DFT results

Ga1 N4 Sc1 Y2 in Cm
functional: r2SCAN meta-GGA
mean distance from the Y site to its 6 nearest neighbours: 2.390 Å